Computed values

- bare Si(001) slab with the (2×1) reconstruction, band of the antisymmetric Si-H stretch of SiH2 bonded to Si (one mode per cell) at the reacting site after the step Si2H6(g) → Si2H5* + H* (at the two atoms of one dimer (bare Si and bare Si)), 2.4 nm² cell: rev-vdW-DF2 (remark: not checked against measurements; the product may have lower forms) surface-normal component of the infrared intensity per cell 43 km/mol
- SiO2/strained-Si0.75Ge0.25(110) (in-plane lattice constant of Si), Si atom (bonded to 3 O at 1.62 to 1.64 Å and 1 Si at 2.54 Å; 1.4 Å from the defect's centre; 2.2 Å into the amorphous SiO2 from the interface) at an O vacancy (charge 0; 0.9 Å into the amorphous SiO2 from the interface) in a stack: HSE06 ΔSCF (remark: atoms' shifts narrowly missed their lab check; one small model of the interface; the frozen core made Si's shifts 12% too large in test molecules) Si 2p CLS vs. the same atom with the defect absent -0.78 eV
- O vacancy with added H near the amorphous HfO2/amorphous In3GaZn2O8 interface, 1.2 Å into the amorphous In3GaZn2O8 from interface 1: DFT (r2SCAN) (remark: one site in one model; the glass itself may hold the carrier; the passivant doesn't stay bonded at the defect; the same calculation in HSE06 missed its lab check) +2/+1 trap level above the valence band edge of amorphous In3GaZn2O8 0.56 eV
- amorphous ternary oxide containing gallium and zinc in a mole ratio of 1 to 2, O atom (bonded to 4 Zn; 2.80 Å from the defect) at interstitial H (charge +1; as a hydroxyl; nearest metals Zn at 2.5 Å, Zn at 2.5 Å, Zn at 2.5 Å, Zn at 2.9 Å and Ga at 2.9 Å): DFT (r2SCAN) (remark: such values missed their lab check; a learned potential made the glass) ¹⁷O C_Q -2.43 MHz, EFG tensor asymmetry 0.59
- gaseous Cl2O, name: dichlorine monoxide: ωB97M-V//ωB97X-D3(BJ) adiabatic ionization energy 10.75 eV
- [Si(C2H2O3)(OH)3]⁻ in aqueous solution, trigonal bipyramidal, singlet, ligand bound by 1 alcohol O and 1 carboxyl O; ligand, in any protonation state: glycolate: ωB97M-V/SMD//B3LYP-D4 with no outer waters Wiberg bond order from Si to the ligand's alcohol O 0.66, Wiberg bond index (WBI) for Si–O(carboxyl) 0.36, minimum Si–OH Wiberg bond order 0.63, max. WBI(Si–OH) 0.70
- bare Ru(0001) surface, reaction [C5H6O2]H* + HfCl4 → [C5H6O2]HfCl3* + HCl at a full inhibitor layer of acetylacetone (enol) (bound by Hacac → C5H7O2* + ½ H2; 2.5 per nm²), 1.57 nm² cell, gas at 10 Pa: transition-state theory on rev-vdW-DF2//r2SCAN+rVV10 (remark: not checked against measurements; with estimated vibrations) log10 k_fwd (k_fwd in s⁻¹, adsorbed reactant) at 250 °C 0.7
- 180° wall between polar domains on the (10-10) plane of wurtzite CdS, the zigzag inversion boundary IDB*, at -3% biaxial strain across the polar axis: HSE06 on r2SCAN+rVV10 geometries (remark: not checked against measurements) domain wall formation energy per unit area 114.8 mJ/m², barrier to domain-wall propagation by one step, whole wall moving together 229.8 mJ/m²
- amorphous-phase Si3N4, reaction Si-N + H2S → Si-SH + H-N of one molecule with one Si-N bond, at one 1.65 Å bond picked as typical, with the attacked Si bonded to 4 N, and the leaving N to 2 Si at an angle of 129° to the bond, at the transition state: r2SCAN+rVV10 (remark: a learned potential made the glass; other bonds change too; the highest of 2 saddles; the attacked bond doesn't fully break; the search may have missed a lower form) imaginary frequency ωi of the unstable mode in an otherwise rigid glass 206 1/cm, Si···N separation of the attacked centre and the leaving atom 1.66 Å, distance between the attacked Si and the S of the molecule 2.18 Å, r(S_mol···H_transferred) 1.33 Å, distance of the transferred hydrogen atom from the leaving nitrogen atom 2.75 Å
- hydroxylated m-ZrO2(-111) at a bridging OH coverage of 4.5 nm⁻², F atom (bonded to C; one of 6 alike) of intact adsorbed hexafluoroacetylacetone (enol), coverage 0.75 per nm²: PBEsol ΔSCF on r2SCAN+rVV10 geometries (remark: not checked against measurements; at best metastable, as a reacted form is lower; a bond of the surface opens) F 1s BE shift (ref. C-bonded F in Hhfac gas, 1.34 Å from its non-H neighbor) -1.71 eV
- amorphous indium gallium zinc oxide with an atomic ratio of In:Ga:Zn = 2:1:1, In atom (neighbours O at 2.06, 2.13, 2.14, 2.19 and 2.24 Å; nearest metal Zn at 2.99 Å; 4.34 Å from the defect) at an O vacancy holding two H (charge +1; as two H on metals; the missing O was bonded to 1 In, 1 Ga and 2 Zn; nearest metals In at 1.8 Å, Zn at 2.2 Å, Zn at 2.2 Å, Ga at 2.3 Å and Zn at 3.5 Å): HSE06 on r2SCAN geometries (remark: a learned potential made the glass; the structure isn't a minimum in HSE06; this method's Ga and In couplings were 30 to 70% too small in two measured radicals; the isotropic part lacks core polarization; this form is never the stable one in HSE06) ¹¹⁵In isotropic hyperfine coupling constant -29.3 MHz, ¹¹⁵In hyperfine coupling tensor principal component (smallest in magnitude) -27.1 MHz, principal ¹¹⁵In hyperfine coupling constant of intermediate magnitude -30.1 MHz, largest-magnitude eigenvalue of the In-115 hyperfine matrix -30.7 MHz
- polar orthorhombic (Pca21) ZrO2 with Ge on 6.25% of the cation sites, stress-free, one quasi-random Zr30Ge2O64 cell, uniform polarization reversal through the tetragonal structure: DFT-PBEsol (remark: the same calculation in r2SCAN+rVV10 missed its lab check; real films switch at far lower fields) intrinsic coercive field from the maximum slope of the switching path, forward 9.7 MV/cm, Ec,int from the path's maximum slope, backward direction 7.7 MV/cm
- gas-phase dissociative electron attachment e⁻ + W(tBu)Cl5 → W(tBu)Cl4⁻ + Cl: PBE0-D3(BJ)//ωB97X-D3(BJ) (remark: not checked against measurements) thermodynamic energy threshold E_thr at 0 K -0.93 eV
- isolated neutral Te–Lu atom pair, lowest electronic state found, relative to the separate atoms: scalar-relativistic Hartree-Fock (remark: not checked against measurements) pair interaction energy at an interatomic distance of 0.4 Å 8126.8 eV, pair interaction energy at an interatomic distance of 0.45 Å 5581.5 eV, pair interaction energy at an interatomic distance of 0.5 Å 3955.3 eV, pair interaction energy at an interatomic distance of 0.6 Å 2145.5 eV, pair interaction energy at an interatomic distance of 0.7 Å 1229.2 eV, pair interaction energy at an interatomic distance of 0.8 Å 726.7 eV
- amorphous ternary oxide containing indium and zinc in a mole ratio of 1 to 3, Zn atom (bonded to 4 O; 3.68 Å from the defect) at interstitial H (charge -1; as H on metal; nearest metals Zn at 1.8 Å, Zn at 1.9 Å, In at 2.1 Å, Zn at 2.9 Å and Zn at 3.0 Å): DFT (r2SCAN) (remark: such values missed their lab check; a learned potential made the glass; usually not the lowest form at this charge) C_Q(⁶⁷Zn) 30.7 MHz, EFG tensor asymmetry 0.63
- InGaZnO4 with an amorphous structure, In atom (with a share of the trapped electrons; neighbours O at 2.16, 2.21, 2.32 and 2.33 Å; nearest metal Zn at 2.73 Å; 1.9 Å from the defect) at an O vacancy (charge 0; the missing O was bonded to 2 In, 1 Ga and 1 Zn; nearest metals In at 1.9 Å, Zn at 2.0 Å, Ga at 2.0 Å, In at 2.1 Å and Zn at 3.3 Å): DFT (r2SCAN) (remark: a learned potential made the glass) s-electron gain inside the atomic sphere vs. the same atom with no defect 0.13
- polar o-ZrO2 with 3.12% of the cations replaced by Pb and 1.56% of the O sites left vacant as compensation, stress-free, one quasi-random Zr31PbO63 cell, single domain, axis 1 the long one and 3 along the polarization as counted from fluorite: DFT-PBEsol (remark: not checked against measurements) elastic tensor component C11 346 GPa, elastic tensor component C22 345 GPa, elastic tensor component C33 343 GPa, elastic tensor component C23 115 GPa, elastic tensor component C13 104 GPa, elastic tensor component C12 133 GPa
- additional O atom in a-Ta4N5, mean over cells, no tunneling: r2SCAN + harmonic transition-state theory (remark: not checked against measurements; a most stable site has a host atom moved to another place, and a lower one may have been missed; a lower path may have been missed; for H in metallic glasses such barriers are mostly above the measured ones; a learned potential made the glass; may be off by several orders of magnitude) log₁₀ D (D in m²/s) at 25 °C -63.4, log₁₀ D (D in m²/s) at 100 °C -52.0, log₁₀ D (D in m²/s) at 400 °C -31.8
- zinc-blende SiGe in F-43m, P on Ge's site next to a vacancy of Si, an ordered alloy, charge 0, spin 1/2, about Cs symmetry, nucleus: Ge with 4 Si at 2.40 to 2.41 Å, 3.99 Å from the atom with the most spin, mean of 2 alike: hybrid DFT (HSE06) (remark: the isotropic part lacks core polarization) ⁷³Ge principal hyperfine coupling constant of smallest magnitude -8.60 MHz, germanium-73 hyperfine tensor eigenvalue with the middle absolute value -8.96 MHz, largest-magnitude principal value of the ⁷³Ge hyperfine tensor -15.6 MHz
- amorphous In-Ga-Zn oxide (In:Ga:Zn = 5:1:6), Zn atom (bonded to 4 O; 2.11 Å from the defect) at an O vacancy (charge 0; the missing O was bonded to 2 In and 2 Zn; nearest metals In at 1.6 Å, Zn at 1.8 Å, Zn at 2.1 Å, In at 2.3 Å and Ga at 3.7 Å): DFT (r2SCAN) (remark: not checked against measurements; a learned potential made the glass; with the core hole its sign may differ) initial-state Zn 1s core-level shift (CLS) from the mean Zn binding energy in the defect-free film 0.76 eV, initial-state zinc 1s core-electron binding energy minus that of the same atom without the defect 0.53 eV
- Ti at the coincidence interface between Al(111) and Ti-terminated TiN(111), one solute atom per 0.90 nm², matched at 13:12 surface cells, rotated by 16.1°, TiN strained by -1.7% and -1.7%: RPBE (remark: the same calculation in r2SCAN missed its lab check; an idealized interface, with no sites tried inside the TiN; may depend on the cell's size; the fracture surfaces are metastable; the conductor would break within itself first) Rice-Wang change in work of separation per solute atom, solute on the TiN fracture surface (negative if embrittling) 1.98 eV
- 4H-SiC in P63mc, Os_Si center, in its lowest form at each charge: hybrid DFT (HSE06) (remark: not checked against measurements) lowest eigenvalue of the elastic dipole tensor in charge state -1, with the Fermi level at the VBM (positive for lattice expansion) 6.8 eV, median eigenvalue of Pij for q = -1 and EF = Ev (positive = lattice expansion) 6.8 eV, largest principal value of the elastic dipole tensor in charge state -1 with the Fermi level at the VBM (positive for lattice expansion) 15.7 eV
- CO2* on Si-terminated PtSi(011) (setting with b < a < c): rev-vdW-DF2 minimum bond length from adsorbed-species oxygen to surface silicon 1.70 Å, minimum bond length from adsorbed-species carbon to surface silicon 2.00 Å, length of the longest O-C bond within the adsorbed species 1.43 Å
- amorphous SiO2 film surface with an areal OH density of 4.1/nm², reaction O-H* + SiCl4 → O-SiCl3* + HCl, 1.45 nm² cell: r2SCAN+rVV10 (remark: one patch of a glass that a learned potential made; the slab has a lower form) d_Si-O (new bond, product state) 1.63 Å, d_H-O (new bond, product state) 0.97 Å
- amorphous ternary oxide containing indium and zinc in a mole ratio of 1 to 1, O atom (bonded to 3 In and 1 Zn; 3.34 Å from the defect) at an O vacancy (charge 0; the missing O was bonded to 2 In and 3 Zn; nearest metals Zn at 1.7 Å, In at 2.0 Å, Zn at 2.2 Å, Zn at 2.6 Å and In at 2.6 Å): HSE06 on r2SCAN geometries (remark: such values missed their lab check; a learned potential made the glass) ¹⁷O C_Q 2.91 MHz
- BaTiO3(001) thin-film capacitor (polar tetragonal P4mm phase) with TiC(001) electrodes at zero bias (short circuit), 16 cation planes thick, ending in TiO2 below and BaO above, rock-salt TiC strained to fit the film, abrupt single-domain model: r2SCAN+rVV10 (remark: not checked against measurements; the electrode is strained by up to 8.2%; sensitive to the k-mesh; carriers spilled into the film in r2SCAN+rVV10, so barriers and fields reflect a pinned band edge, not the interface) difference in average electron barrier height of the two interfaces (polarization up minus down) 0.68 eV
- cerium-doped R3m InGaZnO4 with a dopant concentration of 3.1×10²¹ cm⁻³ (25% of the indium sites), crystal with Ga and Zn in separate layers, periodic array of neutral dopants, at the undoped r2SCAN lattice, no spin-orbit coupling: LAK on r2SCAN geometries (remark: not checked against measurements; dopant states pin the Fermi level, so the carrier count is an estimate) mean energy of the lowest majority-spin Ce f level in the conduction band (above the valence band edge) 2.89 eV, bottom of the lowest majority-spin Ce f level in the conduction band (above the valence band edge) 2.86 eV, top of the lowest majority-spin Ce f level in the conduction band (above the valence band edge) 2.95 eV, filling of the lowest majority-spin Ce f level in the conduction band 82 %, share on Ce of the lowest majority-spin Ce f level in the conduction band 97 %
- Nb replacing Ti at the 180° (100) DW in tetragonal-phase BaTiO3, with a and b clamped to SrTiO3, charge +1, defect at (0.5, 0.5, 0.5) of the non-polar parent's cell, one defect per 65 Å² of wall, wall moving held flat: PBEsol on r2SCAN+rVV10 geometries (remark: not checked against measurements; uncorrected for its images' field, which can attract the wall) ΔE‡ of the domain-wall step through the defect, easier direction 0.229 eV, energy barrier for the domain wall to step through the defect in the harder direction 0.229 eV, overall energy barrier for the domain wall to pass the defect, easier direction 0.311 eV, highest overall energy barrier for domain-wall motion past the defect in the harder direction 0.311 eV
- TaCr2 in Fd-3m, r2SCAN structure: HSE06 + Boltzmann transport with a constant mean free path (remark: the same calculation in r2SCAN missed its lab check) ordinary Hall coefficient R0 in the weak-field limit at 295 K (negative for electron-like carriers) 0.785 ×10⁻¹⁰ m³/C
- adsorbed CH3N(C)CHC on Ni(111): optB88-vdW//rev-vdW-DF2 (remark: the same calculation in rev-vdW-DF2 missed its lab check) energy of formation from CH4(g), NH3(g) and H2(g) 4.76 eV
- α-Al2O3 in R-3c, H_i center, in the lowest form on its migration path: hybrid DFT (HSE06) (remark: not checked against measurements) relaxation volume in charge state -1 with the Fermi level at the valence band maximum 5.2 Å³, ΔV_rel (q = -1, EF = EC) -3.0 Å³
- Al3Ti in I4/mmm, W_Al center, the 4d Al site, D022 structure: LAK + defect scattering theory (remark: not checked against measurements) Δρ0,avg/c in the dilute limit 43.3 μΩ cm per at.%